1. indium zinc oxide (amorphous, 1 In per 2 Zn), In atom (neighbours O at 2.06, 2.08, 2.17, 2.20 and 2.22 Å; nearest metal Zn at 2.91 Å; 3.12 Å from the defect) at interstitial H (charge 0; as H on metal; nearest metals Zn at 1.8 Å, Zn at 1.8 Å, In at 3.0 Å, In at 3.1 Å and Zn at 3.2 Å): HSE06 on r2SCAN geometries (remark: a learned potential made the glass; the structure isn't a minimum in HSE06; this method's Ga and In couplings were 30 to 70% too small in two measured radicals; the isotropic part lacks core polarization; this form is never the stable one in HSE06) isotropic part of the ¹¹⁵In hyperfine tensor -20.2 MHz, ¹¹⁵In hyperfine coupling tensor principal component (smallest in magnitude) -19.7 MHz, intermediate-magnitude principal value of the ¹¹⁵In hyperfine tensor -20.4 MHz, ¹¹⁵In A-tensor principal value (largest by absolute value) -20.7 MHz
2. a-InGaZnO$_4$ (cooling rate 3 K/ps), In atom (neighbours O at 2.07, 2.16, 2.20 and 2.59 Å; nearest metal Zn at 3.30 Å; 2.13 Å from the defect) with the most spin in its sphere at an O vacancy holding two H (charge +1; as H2; the missing O was bonded to 1 In, 1 Ga and 1 Zn; nearest metals In at 2.1 Å, Zn at 2.4 Å, Zn at 2.9 Å, Ga at 3.0 Å and Ga at 3.2 Å): HSE06 on r2SCAN geometries (remark: not checked against measurements; a learned potential made the glass; it may ionize in a larger cell; this method's Ga and In couplings were 30 to 70% too small in two measured radicals; the isotropic part lacks core polarization; this form is never the stable one in HSE06) isotropic part of the ¹¹⁵In hyperfine tensor 6934 MHz, ¹¹⁵In hyperfine coupling tensor principal component (smallest in magnitude) 6850 MHz, intermediate-magnitude principal value of the ¹¹⁵In hyperfine tensor 6851 MHz, ¹¹⁵In A-tensor principal value (largest by absolute value) 7101 MHz
3. a-InGaZnO (In:Ga:Zn = 1:2:1), In atom (neighbours O at 2.09, 2.12, 2.16, 2.18, 2.19 and 2.21 Å; nearest metal Ga at 2.92 Å; 3.28 Å from the defect) at interstitial H (charge 0; as H on metal; nearest metals Zn at 1.8 Å, Ga at 2.2 Å, In at 3.2 Å, In at 3.3 Å and Ga at 3.3 Å): LAK on r2SCAN geometries (remark: a learned potential made the glass; the structure isn't a minimum in HSE06; the isotropic part lacks core polarization; this form is never the stable one in HSE06) isotropic part of the ¹¹⁵In hyperfine tensor -40.8 MHz, ¹¹⁵In hyperfine coupling tensor principal component (smallest in magnitude) -39.2 MHz, intermediate-magnitude principal value of the ¹¹⁵In hyperfine tensor -40.6 MHz, ¹¹⁵In A-tensor principal value (largest by absolute value) -42.7 MHz
4. a-InGaZnO (In:Ga:Zn = 3:1:1), In atom (neighbours O at 2.08, 2.08, 2.11, 2.28, 2.37 and 2.60 Å; nearest metal Zn at 3.09 Å; 4.84 Å from the defect) at an O vacancy (charge +1; the missing O was bonded to 2 In and 1 Ga; nearest metals Ga at 1.8 Å, In at 2.0 Å, In at 2.9 Å, In at 3.3 Å and Zn at 3.3 Å): LAK on r2SCAN geometries (remark: not checked against measurements; a learned potential made the glass; the isotropic part lacks core polarization; this form is never the stable one in HSE06) isotropic part of the ¹¹⁵In hyperfine tensor 120 MHz, ¹¹⁵In hyperfine coupling tensor principal component (smallest in magnitude) 118 MHz, intermediate-magnitude principal value of the ¹¹⁵In hyperfine tensor 118 MHz, ¹¹⁵In A-tensor principal value (largest by absolute value) 123 MHz
5. a-InGaZnO (In:Ga:Zn = 1:4:1), In atom (neighbours O at 2.09, 2.13, 2.15, 2.20 and 2.28 Å; nearest metal Zn at 3.10 Å; 7.05 Å from the defect) at an O vacancy holding one H (charge 0; as H on metal; the missing O was bonded to 1 In and 3 Ga; nearest metals Ga at 1.8 Å, Ga at 2.0 Å, Ga at 2.4 Å, In at 2.5 Å and Ga at 3.3 Å): LAK on r2SCAN geometries (remark: not checked against measurements; a learned potential made the glass; the isotropic part lacks core polarization; this form is never the stable one in HSE06) isotropic part of the ¹¹⁵In hyperfine tensor 127 MHz, ¹¹⁵In hyperfine coupling tensor principal component (smallest in magnitude) 124 MHz, intermediate-magnitude principal value of the ¹¹⁵In hyperfine tensor 124 MHz, ¹¹⁵In A-tensor principal value (largest by absolute value) 134 MHz
6. a-InGaZnO (In:Ga:Zn = 4:2:3), In atom (neighbours O at 2.08, 2.12, 2.24, 2.26, 2.27 and 2.35 Å; nearest metal In at 2.89 Å; 5.55 Å from the defect) at an O vacancy holding one H (charge 0; as H on metal; the missing O was bonded to 2 In and 1 Zn; nearest metals In at 1.8 Å, Zn at 2.0 Å, In at 2.2 Å, In at 3.5 Å and Ga at 3.5 Å): LAK on r2SCAN geometries (remark: not checked against measurements; a learned potential made the glass; it may ionize in a larger cell; the isotropic part lacks core polarization; this form is never the stable one in HSE06) isotropic part of the ¹¹⁵In hyperfine tensor 50.7 MHz, ¹¹⁵In hyperfine coupling tensor principal component (smallest in magnitude) 47.9 MHz, intermediate-magnitude principal value of the ¹¹⁵In hyperfine tensor 48.3 MHz, ¹¹⁵In A-tensor principal value (largest by absolute value) 55.8 MHz
7. indium zinc oxide (amorphous, 2 In per 1 Zn), In atom (neighbours O at 2.07, 2.09, 2.18 and 2.26 Å; H at 2.33 Å; nearest metal Zn at 2.84 Å; 1.97 Å from the defect) at an O vacancy holding one H (charge 0; as H on metal; the missing O was bonded to 2 In and 1 Zn; nearest metals In at 2.0 Å, In at 2.0 Å, Zn at 3.0 Å, Zn at 3.3 Å and In at 3.7 Å): DFT-r2SCAN (remark: not checked against measurements; a learned potential made the glass; it may ionize in a larger cell; this method's Ga and In couplings were 30 to 70% too small in two measured radicals; the isotropic part lacks core polarization; this form is never the stable one in HSE06) isotropic part of the ¹¹⁵In hyperfine tensor 352 MHz, ¹¹⁵In hyperfine coupling tensor principal component (smallest in magnitude) 337 MHz, intermediate-magnitude principal value of the ¹¹⁵In hyperfine tensor 338 MHz, ¹¹⁵In A-tensor principal value (largest by absolute value) 382 MHz
8. a-InGaZnO (In:Ga:Zn = 2:1:1), In atom (neighbours O at 2.04, 2.10, 2.11 and 2.18 Å; nearest metal Zn at 2.94 Å; 2.47 Å from the defect) at an O vacancy (charge +1; the missing O was bonded to 3 In and 1 Zn; nearest metals In at 2.1 Å, Zn at 2.2 Å, In at 2.3 Å, In at 2.5 Å and Ga at 3.3 Å): DFT-r2SCAN (remark: not checked against measurements; a learned potential made the glass; it may ionize in a larger cell; this method's Ga and In couplings were 30 to 70% too small in two measured radicals; the isotropic part lacks core polarization; this form is never the stable one in HSE06) isotropic part of the ¹¹⁵In hyperfine tensor 310 MHz, ¹¹⁵In hyperfine coupling tensor principal component (smallest in magnitude) 307 MHz, intermediate-magnitude principal value of the ¹¹⁵In hyperfine tensor 308 MHz, ¹¹⁵In A-tensor principal value (largest by absolute value) 316 MHz